DFT results

At the PBEsol on HSE06 geometries level, a nickel-on-boron substitution in zinc-blende BN (charge 0, spin 3/2, about Td symmetry, nucleus: B with 4 N at 1.53 to 1.58 Å, 2.6 Å from the atom with the most spin, mean of 12 alike) shows an isotropic hyperfine parameter a for ¹¹B of -0.61 MHz, an axial part b of the boron-11 hyperfine tensor (where A∥ = a + 2b) of 1.05 MHz and an atomic spin population (Voronoi partitioning) of 0.008 electrons.